Computed values

We ran PBEsol on Ni2SiO4 [Fd-3m] (remark: doubtful) and found that its calculated band gap Eg is 0.7 eV.
When InGa2AlO6 [Cm] is calculated with LAK (remark: doubtful: it includes the strain energy of another functional's geometry), the formation energy from the elements is -2.4 eV atom⁻¹.
When a (110) slab of ordered PbS0.5Se0.5 [P4/mmm, tetragonal] (film thickness 12.0 Å) is calculated with PBE, the electron affinity (EA) is 3.4 eV.
When GeN8SiSn2Zn4 [P1, triclinic] is calculated with PBE (remark: doubtful: it includes the strain energy of another functional's geometry), the ΔE_mix vs. Pc Zn2SnSiN4 and Pc Zn2SnGeN4 is 3.123 meV/atom.
When a (010) slab of ordered Mg0.5Zn0.5O [Cm, monoclinic] (film thickness 8.2 Å) is calculated with PBEsol, the avg. NN distance rNN is 1.922 Å, the slab thickness between the outermost nuclei is 6.557 Å and the minimum interatomic distance is 1.854 Å.
When the (111) surface of PtAg3 [Pm-3m] (6.9 Å film) is calculated with PW91, the WF is 4.9 eV.
When Tl3NS3 [R3m] is calculated with HSE06, the calculated band gap Eg is 0.8 eV.
We ran PBEsol on a (101) slab of Sb2Ti [I4/mcm, tetragonal] (film thickness 4.3 Å) and found that its WF is 4.5 eV.
We ran GLLB-SC on Cd4Se3Te5Zn4 [Pm, monoclinic] and found that its average electron effective mass is 0.09 m₀.
We ran r2SCAN on a neutral Ca-site vacancy (VCa) in C2Ca [I4/mmm, tetragonal] (48-atom supercell) and found that its average outward movement of the atoms coordinating the defect site is 0.053 Å and its largest host-atom relaxation distance is 0.125 Å.
We ran PBEsol on Zn incorporated on the Al sublattice (ZnAl) in Al2Th [Fd-3m, cubic] (site fraction 1/16) and found that its D(E) averaged from about 0.4 eV below to about 0.4 eV above EF is 0.843 states/eV per atom.
When a (100) slab of marcasite-type RuTe2 (film thickness 13.4 Å) is calculated with rev-vdW-DF2, the WF is 4.0 eV.
When the (11-20) surface of wurtzite CdSe [P63mc] (4.3 Å film) is calculated with MACE-MPA-0 (machine-learned potential), the surface energy σ is 0.2 J/m2.
When a (11-20) slab of ordered AlP0.5As0.5 [P3m1, trigonal] (film thickness 9.9 Å) is calculated with PBE+D2, the calculated minimum direct energy gap is 1.844 eV.
When Ge incorporated on the N sublattice (GeN) (site 2 of 4) in Al4N6ScY [Cm, monoclinic] (site fraction 1/18) is calculated with PBEsol, the ΔE_sub is 6.5 eV.
We ran PET-OMAD-S+D3(BJ) (machine-learned potential) on a sheet of Bi2SSeTe [R3m, rhombohedral] (number of layers: 1) and found that its formation energy from the elements is -0.2 eV atom⁻¹.
When CdCl2I2Rb2 [I4/mmm, tetragonal] is calculated with PBEsol, the V/N is 35 Å^3/atom.
We ran SevenNet-0 (machine-learned potential) on Pt2GeSi [Pmn21] and found that its bulk modulus K is 136 GPa.
We ran PBE0@PBE on cubic CaZrO3 [Pm-3m] and found that its calculated band gap Eg is 5.9 eV.
We ran LDA on a (10-10) slab of CdPb2S2Se [P-3m1, trigonal] (film thickness 7.1 Å) and found that its ionization potential (IP) is 5.2 eV.
When NbWSe2Te2 [P3m1] is calculated with vdW-DF (remark: doubtful: the average over energy may be far from the value at the Fermi level itself, and can even change the other way), the D(E) averaged from about 0.4 eV below to about 0.4 eV above EF is 0.451 states/eV per atom.
We ran PBE on a (100) slab of CoNi2Si6 [I4/mmm, tetragonal] (film thickness 5.7 Å) and found that its surface energy σ is 1.5 J/m2.
When Ca2O6ScV [I4/m, tetragonal] is calculated with PBE, the average electron effective mass is 1.00 m₀.
When a (100) slab of CMoTi [I-4m2, tetragonal] (film thickness 8.5 Å) is calculated with LDA (remark: doubtful: it includes the strain energy of another functional's geometry), the surface energy σ is 2.6 J/m2.